According to r²SCAN, Cu₂PrSrGe₂ (#164) has a bulk modulus of 71 GPa.
At the r2SCAN+rVV10 level, pentafluorophenylsilver (#63) shows a bulk modulus of 20 GPa.
At the r2SCAN+rVV10 level, AgLiSiF₆ (#163) shows an energy of the next band above the CBM at the same k-point, relative to the CBM of 1.28 eV, a minimum energy spacing between the highest and second-highest valence bands near the band edge of 0.00 eV, a minimum eigenvalue of the hole effective-mass tensor of 3.61 m_0, a highest hole effective mass in any crystal direction of 7.28 m_0, a splitting between the spin-up and spin-down valence band maxima of 0.00 eV and an energy separation to the next band at the valence band maximum of 0.00 eV.
According to r2SCAN+rVV10, La₅PbTe₄ (#87) has a shear modulus G of 29 GPa and an E of 75 GPa.
At the r²SCAN level, the (221) surface plane of full-Heusler Ga₂RhLi shows a work function of 3.77 eV.
According to r2SCAN+U, CrCoSr₂O₆ (#8) has a bulk modulus of 148 GPa.
At the RPBE level, the (111̄) surface plane of RuInO₄ (#13) shows an energy of hydrogen adsorption with the revised Perdew–Burke–Ernzerhof (RPBE) functional of -0.97 eV.
According to r2SCAN+rVV10, Hf2SiPTe2 (P-4m2) has a crystal density of 8.35 g/cc, an atomization energy per atom of 5.37 eV/atom and an electronic DOS g(EF) of 0.208 per eV per atom.